Calculated properties

PBE+D2 predicts that LiSn2C4 (space group Amm2) has a density of states within about 0.2 eV of the Fermi energy of 0.254 states/eV per atom.
rSCAN predicts that BiRuO<sub>3</sub> (space group R3c) has a density of states within about 0.2 eV of the Fermi energy of 0.572 states/eV per atom.